{"compound": "orthorhombic AlIn4P3Sb2", "space_group": "Imm2, no. 44", "system": "at the lattice parameters of In4AlAs3Sb2", "method": "DFT-r2SCAN", "remark": "without LO-TO splitting", "ω_max(Γ) [cm-1]": 344}
{"compound": "triclinic CaBa2B2Se4S2", "space_group": "P-1, no. 2", "method": "DFT-PBEsol", "remark": "without LO-TO splitting", "ω_max(Γ) [cm-1]": 826}